{"compound": "gaseous TaF5(NCMe)", "system": "name: (acetonitrile)pentafluorotantalum", "method": "ωB97M-V without VV10//ωB97X-D3(BJ)", "remark": "not checked against measurements", "mean static electronic polarizability ⟨α⟩ [Å^3]": 10.5}
{"compound": "gaseous AlBr3(CO)", "system": "name: tribromo(carbonyl)aluminium", "method": "ωB97M-V without VV10//ωB97X-D3(BJ)", "remark": "not checked against measurements", "mean static electronic polarizability ⟨α⟩ [Å^3]": 15.0}
{"compound": "gaseous FeCp(OH)", "system": "name: (cyclopentadienyl)(hydroxo)iron", "method": "ωB97M-V without VV10//ωB97X-D3(BJ)", "remark": "not checked against measurements", "mean static electronic polarizability ⟨α⟩ [Å^3]": 12.2}
{"compound": "gaseous SbH(NHMe)2", "system": "name: hydridobis(methylamido)antimony", "method": "ωB97M-V without VV10//ωB97X-D3(BJ)", "remark": "not checked against measurements", "mean static electronic polarizability ⟨α⟩ [Å^3]": 12.7}
{"compound": "gaseous HfOBr2", "system": "name: dibromooxohafnium", "method": "ωB97M-V without VV10//ωB97X-D3(BJ)", "remark": "not checked against measurements", "mean static electronic polarizability ⟨α⟩ [Å^3]": 12.3}
{"compound": "gaseous Si(NHtBu)2", "system": "name: bis(tert-butylamido)silicon", "method": "ωB97M-V without VV10//ωB97X-D3(BJ)", "remark": "not checked against measurements", "mean static electronic polarizability ⟨α⟩ [Å^3]": 22.4}
{"compound": "gaseous Al(iBu)2", "system": "name: diisobutylaluminium", "method": "ωB97M-V without VV10//ωB97X-D3(BJ)", "remark": "not checked against measurements", "mean static electronic polarizability ⟨α⟩ [Å^3]": 21.5}
{"compound": "gaseous AlH2I", "system": "name: dihydridoiodoaluminium", "method": "ωB97M-V without VV10//ωB97X-D3(BJ)", "remark": "not checked against measurements", "mean static electronic polarizability ⟨α⟩ [Å^3]": 9.50}
{"compound": "gaseous PF2", "system": "name: phosphorus difluoride", "method": "ωB97M-V without VV10//ωB97X-D3(BJ)", "remark": "not checked against measurements", "mean static electronic polarizability ⟨α⟩ [Å^3]": 3.98}
{"compound": "gaseous VO(NH2)", "system": "name: amidooxovanadium", "method": "ωB97M-V without VV10//ωB97X-D3(BJ)", "remark": "not checked against measurements", "mean static electronic polarizability ⟨α⟩ [Å^3]": 7.51}
{"compound": "gaseous PHMe2", "system": "name: dimethylphosphine", "method": "ωB97M-V without VV10//ωB97X-D3(BJ)", "remark": "not checked against measurements", "mean static electronic polarizability ⟨α⟩ [Å^3]": 8.20}
{"compound": "gaseous LuF", "system": "name: lutetium monofluoride", "method": "ωB97M-V without VV10//ωB97X-D3(BJ)", "remark": "not checked against measurements", "mean static electronic polarizability ⟨α⟩ [Å^3]": 14.1}
{"compound": "gaseous Nb(NH2)4", "system": "name: tetraamidoniobium", "method": "ωB97M-V without VV10//ωB97X-D3(BJ)", "remark": "not checked against measurements", "mean static electronic polarizability ⟨α⟩ [Å^3]": 12.6}
{"compound": "gaseous Bi(vinyl)2", "system": "name: divinylbismuth", "method": "ωB97M-V without VV10//ωB97X-D3(BJ)", "remark": "not checked against measurements", "mean static electronic polarizability ⟨α⟩ [Å^3]": 15.5}
{"compound": "gaseous Mg(OAc)", "system": "name: (acetato)magnesium", "method": "ωB97M-V without VV10//ωB97X-D3(BJ)", "remark": "not checked against measurements", "mean static electronic polarizability ⟨α⟩ [Å^3]": 11.9}
{"compound": "gaseous HfCl2(NEtMe)", "system": "name: dichloro(ethylmethylamido)hafnium", "method": "ωB97M-V without VV10//ωB97X-D3(BJ)", "remark": "not checked against measurements", "mean static electronic polarizability ⟨α⟩ [Å^3]": 18.0}
{"compound": "gaseous GaHI", "system": "name: hydridoiodogallium", "method": "ωB97M-V without VV10//ωB97X-D3(BJ)", "remark": "not checked against measurements", "mean static electronic polarizability ⟨α⟩ [Å^3]": 10.8}
{"compound": "gaseous BH2(OEt)", "system": "name: ethoxyborane", "method": "ωB97M-V without VV10//ωB97X-D3(BJ)", "remark": "not checked against measurements", "mean static electronic polarizability ⟨α⟩ [Å^3]": 6.87}
{"compound": "gaseous Al(NH2)", "system": "name: amidoaluminium", "method": "ωB97M-V without VV10//ωB97X-D3(BJ)", "remark": "not checked against measurements", "mean static electronic polarizability ⟨α⟩ [Å^3]": 7.92}
{"compound": "gaseous ZrCl4", "system": "name: zirconium tetrachloride", "method": "ωB97M-V without VV10//ωB97X-D3(BJ)", "remark": "not checked against measurements", "mean static electronic polarizability ⟨α⟩ [Å^3]": 14.3}
{"compound": "gaseous AsHEt", "system": "name: ethylhydridoarsenic", "method": "ωB97M-V without VV10//ωB97X-D3(BJ)", "remark": "not checked against measurements", "mean static electronic polarizability ⟨α⟩ [Å^3]": 8.91}
{"compound": "gaseous SeH(NMe2)", "system": "name: (dimethylamido)hydridoselenium", "method": "ωB97M-V without VV10//ωB97X-D3(BJ)", "remark": "not checked against measurements", "mean static electronic polarizability ⟨α⟩ [Å^3]": 9.64}
{"compound": "gaseous YCl3(NH3)", "system": "name: amminetrichloroyttrium", "method": "ωB97M-V without VV10//ωB97X-D3(BJ)", "remark": "not checked against measurements", "mean static electronic polarizability ⟨α⟩ [Å^3]": 13.5}
{"compound": "gaseous Al(SiH3)", "system": "name: (silyl)aluminium", "method": "ωB97M-V without VV10//ωB97X-D3(BJ)", "remark": "not checked against measurements", "mean static electronic polarizability ⟨α⟩ [Å^3]": 12.1}